Calculated properties

Task: estimate the r²SCAN result for Ca₂Ir₃Ga (space group R3̄m).
Answer: net spin moment 0.00 μB per atom

Q: What does r²SCAN give for Tl₂MgO₄ (space group Fd3̄m)?
A: The net spin moment is 0.00 μB per atom.

Q: What does HSE06 give for KGd₁₁BiCu₃O₂₄ (space group P1) (remark: the magnetic order is undecided)?
A: The net spin moment is 0.17 μB per atom.

Task: estimate the r²SCAN result for CsSnP (space group P6₃mc).
Answer: net spin moment 0.00 μB per atom

Q: What does r²SCAN give for ScTc4Ge2 (space group P42/mnm)?
A: The net spin moment is 0.00 μB per atom.

Task: estimate the r²SCAN result for Li₄BaZn (space group Cmmm) (remark: the magnetic order is undecided).
Answer: net spin moment 0.06 μB per atom

Q: What does r²SCAN give for Sc3Hf11C13 (space group R3m) (remark: the magnetic order is undecided)?
A: The net spin moment is 0.03 μB per atom.

Task: estimate the r²SCAN+U+rVV10 result for LiCuO2 (space group Pmmn).
Answer: net spin moment 0.00 μB per atom

Task: estimate the r²SCAN result for AcRh₂Si₂ (space group P2₁/c).
Answer: net spin moment 0.00 μB per atom

Task: estimate the r²SCAN+rVV10 result for Li₃Zn₄GaAl₂Si₁₀S₁₀ (space group C2/m).
Answer: net spin moment 0.00 μB per atom

Task: estimate the r²SCAN result for TiNb₄Si₂Sb (space group C2/m).
Answer: net spin moment 0.00 μB per atom

Q: What does r²SCAN give for NiPd₂Ag₂Al₂ (space group I4/mmm)?
A: The net spin moment is 0.00 μB per atom.

Task: estimate the r²SCAN+rVV10 result for ordered Ge₀.₁₂₅Si₀.₈₇₅C (space group P3m1).
Answer: net spin moment 0.00 μB per atom

Task: estimate the r²SCAN result for GaZr₄N₄ (space group R3m).
Answer: net spin moment 0.00 μB per atom

Experimentally, NiCr2O4 (spinel, Fd-3m) has a saturation moment per atom of 0.0471 μB.
Task: estimate the r²SCAN+U result for NiCr₂O₄ (space group R3̄m) (remark: the magnetic order is undecided).
Answer: net spin moment 0.00 μB per atom

Q: What does r²SCAN give for ZrNb₃In₁₀ (space group Amm2)?
A: The net spin moment is 0.00 μB per atom.

Task: estimate the r²SCAN result for BaAg₂As₂ (space group I4/mmm).
Answer: net spin moment 0.00 μB per atom

Q: What does r²SCAN+D4 give for CdI2-type SiS₂?
A: The net spin moment is 0.00 μB per atom.

Task: estimate the HSE06 result for Mo3O8 (space group Cmmm).
Answer: net spin moment 0.00 μB per atom

Task: estimate the r²SCAN result for La₁₂CrMo₁₁N₃₆ (space group P1).
Answer: net spin moment 0.00 μB per atom

Task: estimate the r²SCAN result for Sr₂Pb₂Ti₃O₁₀ (space group Imm2).
Answer: net spin moment 0.00 μB per atom

Q: What does PBEsol give for NaTi₂Ta₂N₅ (space group C2/m)?
A: The net spin moment is 0.00 μB per atom.

Task: estimate the r²SCAN result for YHf₂ZrN₄ (space group R3̄m).
Answer: net spin moment 0.00 μB per atom

Task: estimate the r²SCAN result for GaAl₃B₅ (space group P3̄m1).
Answer: net spin moment 0.00 μB per atom